LDA predicts that ordered Sn₀.₅Ge₀.₅ (F4̄3m, No. 216) has a volume of 27 Å³/atom.